How well do first-principles methods describe Zr5ZnSb3 (P63/mcm)?

Lattice constant c. Calculations give 5.85 Å with r2SCAN. Measurements give 5.82 Å (Hf5Sn3Cu type) and 5.836 Å (Mn5Si3 type, Zn-filled).

Lattice constant a. Calculations give 8.63 Å with r2SCAN. In the lab it is 8.607 Å (Mn5Si3 type, Zn-filled).